At the DFT (r2SCAN) level, Mn3Fe5 (space group Pmm2) shows a log moment slope with log volume of 0.88 and a hydrostatic bulk modulus of 111 GPa. At the DFT (r2SCAN) level, AuSc₃Si₃ (space group Pnma, No. 62) shows a mean Bader basin volume (Sc) of 11.7 Å³, a mean Bader basin volume (Au) of 25.3 Å³ and a mean Bader basin volume (Si) of 21.1 Å³. According to DFT (r2SCAN), Ti6GeSb2 (space group P-62m) has a resistivity times mean free path along worst axis of 54.2 ×10⁻¹⁶ Ω m². According to r2SCAN+U+rVV10, Br₆CoFe (space group C2/m, No. 12) has an energy above hull of 133 meV/atom and a density of 4.42 g/cm³. According to r2SCAN+rVV10, CsTe4 (space group P21/c) has a nearest neighbours (Te–Te) of 2.76 Å and a nearest neighbours (Cs–Te) of 3.85 Å. At the DFT (r2SCAN) level, BaCd₄Eu (space group P6/mmm, No. 191) shows a net moment of 0.00 μB per atom. According to DFT (r2SCAN), Al₄Co₅Si (space group P4/mmm, No. 123) has a net moment of 0.17 μB per atom. According to r2SCAN+rVV10, CsCu2ICl2 (space group P21/m) has an elastic constant (C46) of 1.6 GPa.